Calculated properties

According to DFT (LDA), InNaO (P4/mmm) has an elastic Debye temperature θ_D of 373.1 K. According to PET-OMat-S (machine-learned potential), MnFeCo2 (#99) (-1% uniaxial strain along [100]) has a volume of 10 Å^3/atom.